DFT results

Formula & System & Method & Result \\
\hline
Ag(111) on BaO-ended BaTiO3(001) (cubic perovskite structure) & - & r2SCAN+rVV10 & interface spacing 3.20 Å \\
CsGaS2-mC16 & electrons in the conduction band & HSE06+SOC & 900 K Seebeck coefficient when doped to 1e+21 carriers per cubic centimeter -138 uV/K \\